Task: estimate the r2SCAN+rVV10 result for Na3B3OBr (I4/mmm).
Answer: net magnetic moment 0.00 μB/atom

Q: What does r2SCAN+rVV10 give for ZnCsAsO4 (Pna21)?
A: The net magnetic moment is 0.00 μB/atom.

Q: What does r2SCAN give for Li6NBr3 (Fm-3m)?
A: The net magnetic moment is 0.00 μB/atom.

Q: What does r2SCAN give for ordered Li4Sn0.5Si0.5 (R3m)?
A: The net magnetic moment is 0.05 μB/atom.

Q: What does PBE give for ordered MgIn2.5Ga0.5 (P4mm)?
A: The net magnetic moment is 0.00 μB/atom.

Task: estimate the r2SCAN result for FeMnO4 (P312).
Answer: net magnetic moment 0.17 μB/atom

Q: What does r2SCAN+rVV10 give for Ca6N (R-3)?
A: The net magnetic moment is 0.00 μB/atom.

Task: estimate the r2SCAN result for PTeO4F (Cc).
Answer: net magnetic moment 0.00 μB/atom